Computed values

Formula	Symmetry	Case	Functional	EA [eV]
Y<sub>6</sub>WO<sub>12</sub>	R-3	(11-20) face, outermost layer Y, subsurface O, from the bulk band edges	r2SCAN	0.83